Simulation summary

- La3Pt8Ga3 in C2/m: r2SCAN meta-GGA volume 20 Å^3/atom
- LiSrSmS3 in C2/m: r2SCAN meta-GGA volume 23 Å^3/atom
- CdSn2F6 in P-1: r2SCAN+rVV10 volume 16 Å^3/atom
- Ti4Ru3Ir in Pmmm: r2SCAN meta-GGA volume 14 Å^3/atom
- CsCeZn2Br8 in R-3: r2SCAN+U volume 35 Å^3/atom
- Ti2MnPt in P4/mmm: r2SCAN meta-GGA volume 14 Å^3/atom
- Hf4SnS8 in R-3m: r2SCAN meta-GGA volume 24 Å^3/atom
- LaFe3Ge2 in P63/mmc: r2SCAN meta-GGA volume 17 Å^3/atom
- Tl2(OH)Cl in P21/m: r2SCAN+rVV10 volume 21 Å^3/atom
- Ni5SiSb in P4/mmm: r2SCAN meta-GGA volume 12 Å^3/atom
- BaIn in Cmmm: r2SCAN meta-GGA volume 38 Å^3/atom
- Ti4AuC2 in Cmcm: r2SCAN meta-GGA volume 13 Å^3/atom